Computed values

| crystal | space group | method | highest-frequency O NQR line [MHz] |
|---|---|---|---|
| K2BiIO6 | Fm-3m | r2SCAN | 3.08 |